Computed values

Task: estimate the HSE result for V_O + N near the interface of a-Al₂O₃ on a-SiO₂ (z = 0.6 Å into amorphous Al₂O₃, with z = 0 at interface 1) (remark: one site in one model; shallow levels aren't counted; includes a wider rearrangement of the stack).
Answer: stable charge state at the VBM of amorphous Al₂O₃ 2 e and q(EF = E_CBM), a-Al₂O₃ -1 e